Simulation summary

SiC (P6_3mc), Si-site Sc at the C core of the vacancy-type Frank partial dislocation, 4H polytype, b = 1/4[0001], ξ along ⟨11-20⟩, faulted (0001) plane, lowest-energy core among those searched, 12.3 Å line length per defect
functional: HSE06 on r2SCAN geometries
remark: the same calculation in r2SCAN missed its lab check in Si; the clean core has a lower form, which was corrected for
binding energy to the dislocation (positive if they attract, Fermi level 0.74 eV above the valence band): 3.57 eV
binding energy to the dislocation (positive if they attract, Fermi level 2.27 eV above the valence band): 2.42 eV